DFT results

| Compound | Space group | Functional | Mass per unit volume [g/cm^3] | Average nearest-neighbor distance [Å] | Unit-cell parameter a [Å] | Unit cell dimension b [Å] | c-axis length [Å] | Mean first-shell distance at the In site [Å] |
|---|---|---|---|---|---|---|---|---|
| PdIn3 | Pmmn | r2SCAN | 8.392 | 2.766 | 3.297 | 6.012 | 9.003 | 3.080 |